Calculated properties

Task: estimate the GGA-PBE result for a (11-20)-oriented surface of La2ScAlO6 [R-3, No. 148] (5.6 Å thick).
Answer: electron affinity χ 1.7 eV